Compound & Space group & Method & Result \\
\hline
orthorhombic CrCsO6Sb & Pmma & r²SCAN & ρ 4.07 g/cm^3; atomisation energy per atom 4.44 eV per atom \\
orthorhombic C7Re2Sc5 & Cmmm & r2SCAN+rVV10 & ρ 6.68 g/cm^3; formation energy ΔEcp relative to the most competing phases -86 meV per atom; atomisation energy per atom 7.13 eV per atom; N(EF) 0.18 per eV per atom \\
tetragonal Bi2CsIr2 & I4/mmm & r²SCAN & ρ 10.60 g/cm^3; formation energy ΔEcp relative to the most competing phases 147 meV per atom; atomisation energy per atom 3.98 eV per atom; N(EF) 0.33 per eV per atom \\
tetragonal RuSb2Zr5 & I4/mcm & r2SCAN+rVV10 & ρ 7.74 g/cm^3; formation energy ΔEcp relative to the most competing phases 78 meV per atom; atomisation energy per atom 5.95 eV per atom; N(EF) 0.96 per eV per atom \\